DFT results

With r2SCAN shifted to the HSE06 gap, we obtain for Ce$_{2}$LiHO$_{3}$ [Immm, #71] a calculated onset above band gap of 0.01 eV, an onset of direct absorption at 10 per μm of 1.90 eV, a direct absorption at 589 nm of 12 per μm and an efficiency of an ideal solar cell 0.5 μm thick by direct absorption of 25.5 %.